DFT results

crystal & space group & method & energy relative to the P-4m2 order with 22% unlike pairs [meV/atom] \\
\hline
Hg3S2Se & No. 119 & PBEsol & 0.668 \\